| crystal | case | functional | remark | Bader charge of the kicked Si (before the kick) [e] | mean Bader charge of the Si bonded to it (before the kick) [e] |
|---|---|---|---|---|---|
| Si(111), with one OH on each top Si atom | recoil ejection of Si(OH) from the surface, kick along the outward normal to the group Si(OH) as a whole, which has 3 Si-Si bonds to the surface and whose Si lies 2.15 Å below the highest atom, 1.15 nm² cell at 0 K | r2SCAN | Bader's method divides the host's own bonds unreliably | 0.83 | -0.01 |